## (001) RuAsSe surface (space group P2_1/c), 8.5 Å film
LDA results
work function φ: 5.09 eV